rev-vdW-DF2 run on (111) face of bare palladium, ordered monolayer of the carboxylic acid C9H18O2 (R-COOH → RCOO* + ½ H2, R = octyl), grafting density 4.36 molecules/nm², 2 per simulation cell (remark: not checked against measurements; r2SCAN+rVV10's magnetism here may be an artefact) finished: reaction energy per molecule (from the uncoated surface and the gas, negative if favourable) = -0.90 eV, reaction energy per area (from the uncoated surface and the gas, negative if favourable) = -3.9 eV/nm², work function of the uncoated surface = 5.56 eV
r²SCAN ΔSCF run on amorphous Ga-Zn oxide (Ga:Zn = 1:2), hydroxyl's O at interstitial H (charge +1) (remark: a learned potential made the glass; most sites include a lasting rearrangement of the glass) finished: scatter (1σ) of the core-level O 1s binding-energy shift (over 27 sites) = 0.47 eV
r²SCAN+rVV10 run on α-In2Se3-type monolayer of Al2S2Se (S-Al-Se-Al-S from the bottom), in a form with sixfold metals and the middle anion off-centre, on its own relaxed lattice (remark: not checked against measurements) finished: energy relative to the polar form = 10.72 meV per 5-atom cell
HSE06+rVV10 on r²SCAN+rVV10 geometries run on Re adatom on a free-standing 1T-HfSe2 monolayer containing a single top-layer Se vacancy, relaxed adsorption geometry, approach from above, periodic sheet of 47 atoms finished: highest filled level relative to the vacuum (on the atom's side) = -5.83 eV, lowest empty level relative to the vacuum (on the atom's side) = -4.75 eV
RPBE at r²SCAN's lattice run on β-Si3N4 (P63/m), Mg on Si's site next to Ti on Si's site, charge -1, C1 symmetry, local vibrational mode: the 3rd highest of 4, mostly of atoms other than the defect's Mg, in a phonon gap (remark: its lab check passed, but had no case like this) finished: harmonic wavenumber = 783 cm-1
LDA run on 8-formula-unit perovskite SrZrO3 cell containing 2 Er in place of Zr and 1 vacant O site, minimum-energy configuration among those sampled, fully optimized, Pm symmetry, a ≤ b ≤ c in pseudocubic notation, monodomain, clamped-cell response at 0 K (remark: not checked against measurements; the cell is polar, so this may be a frozen ferroelectric's response) finished: permittivity between fields of ±1 MV/cm (along a) = 35.5, polarization induced by 1 MV/cm (along a) = 3.06 μC/cm², energy density stored at 1 MV/cm (along a) = 1.52 J/cm³
HISS run on substitutional nitrogen impurity (N_O) in amorphous In-Ga-Zn-O of composition In:Ga:Zn = 3:1:2, O position, pre-defect bond distances (Å): 1.93 (Zn), 2.17 (In), 2.22 (Zn), 2.26 (In) (remark: a learned potential made the glass; not checked against measurements, and a related check on crystals missed; a single hole may be bound too weakly; one site in one model; includes a lasting rearrangement of the glass) finished: effective correlation energy U = 0.42 eV
HSE06 ΔSCF on r²SCAN geometries run on HZO (Pc, no. 7), complex of N on the O site and Sc on the Hf site, polar orthorhombic phase, Hf and Zr in alternate (001) planes, charge 0, on the O site with 2 Hf at 2.04 to 2.13 Å and 1 Zr at 2.17 Å, atom: O with 1 N at 1.52 Å, 1 Sc at 2.02 Å and 1 Zr at 2.13 Å, 1.5 Å from the defect (remark: such values missed their lab check) finished: core-level O 1s binding-energy shift (relative to the same site in the perfect crystal) = 1.47 eV, core-level O 1s binding-energy shift (relative to the mean over O's sites in the perfect crystal) = 1.23 eV
r²SCAN run on amorphous In-Zn oxide (In:Zn = 2:1), O atom (bonded to 4 In; 2.70 Å from the defect) at an O vacancy holding one H (charge +1; as H on metal; the missing O was bonded to 3 In; nearest metals In at 2.0 Å, In at 2.3 Å, In at 3.4 Å, In at 3.6 Å and In at 3.8 Å) (remark: not checked against measurements; a learned potential made the glass; without the cell's charged background, about 0.2 eV higher per unit of positive charge; with the core hole its sign may differ) finished: initial-state O 1s binding-energy shift (relative to its element's mean in the defect-free film) = 0.27 eV, initial-state O 1s binding-energy shift (relative to the same atom without the defect) = 0.11 eV
rev-vdW-DF2 run on Cr on Mo's site beside an adatom of H in free-standing monolayer 2H-MoTe2 (remark: the same atoms are lower as another defect; its spin or shape changed in this method; a lower bound, as the guest's own compounds aren't counted; not checked against measurements) finished: formation energy when neutral (Mo-rich, with Cr from bcc Cr and H from H2 gas) = 1.84 eV, formation energy when neutral (Te-rich, with Cr from bcc Cr and H from H2 gas) = 1.31 eV
HSE06 run on diamond cubic silicon, complex of substitutional Se and F in an interstitial position, charge 0, spin 1/2, about Cs symmetry, nucleus: F with 1 Si at 1.62 Å, part of the defect, 3.13 Å from the atom with the most spin (remark: probably depends on the cell's size; sensitive to the k-mesh; in a test radical the isotropic part was over 25% off the all-electron value) finished: isotropic ¹⁹F hyperfine coupling a = 20.0 MHz, axial ¹⁹F hyperfine coupling b (A∥ = a + 2b) = 4.11 MHz
PW6B95-D3(BJ)//ωB97X-D3(BJ) run on reactant complex (RC) of the protolysis Ga(CH3O)2F(g) + CH3OH(g) → Ga(CH3O)3(g) + HF(g), 2S+1 = 1 (remark: not checked against measurements) finished: enthalpy at 298 K relative to the separated reactants = -81.5 kJ/mol
r²SCAN+rVV10//rev-vdW-DF2 run on atomic Cl adsorbed on Si-terminated Mo3Si(110) precovered with 8.9 Cl per nm², 1.35 nm² cell (remark: the same calculation in rev-vdW-DF2 missed its lab check on clean surfaces; the layer rearranges into a higher form than its reference, and a lower one may exist) finished: adsorption energy (negative if bound) = -2.18 eV, change in adsorption energy from the clean surface (positive if weaker) = 1.17 eV
LAK ΔSCF on r²SCAN geometries run on a-InGaZnO (In:Ga:Zn = 2:3:1), O atom (neighbours Ga at 1.89 Å (which has 4 O), In at 2.08 Å (6 O), In at 2.12 Å (6 O); 3.74 Å from the defect) at interstitial H (charge -1; as H on metal; nearest metals Ga at 1.9 Å, Ga at 2.0 Å, In at 2.0 Å, Zn at 2.6 Å and In at 3.3 Å) (remark: not checked against measurements; a learned potential made the glass; usually not the lowest form at this charge; without the cell's charged background, about 0.2 eV higher per unit of positive charge) finished: core-level O 1s binding-energy shift (relative to its element's mean in the defect-free film) = -0.05 eV
B2GP-PLYP-D3(BJ)//ωB97X-D3(BJ) run on the gas-phase dissociative ionization e⁻ + AlMe(NMe2) → AlMe + NMe2⁺ (rearranged) + 2 e⁻ (remark: not checked against measurements) finished: thermochemical threshold energy at 0 K = 8.17 eV
r²SCAN on HSE06 geometries run on rock salt magnesia, complex of Ga on the Mg site and Ti on the Mg site, charge -1, spin 1, about C2v symmetry, nucleus: O with 5 Mg at 1.97 to 2.15 Å, 3.63 Å from the atom with the most spin, mean of 2 alike finished: quadrupole coupling eQVzz/h of ¹⁷O = 0.71 MHz, net spin on the atom (in its Voronoi cell) = 0.003 electrons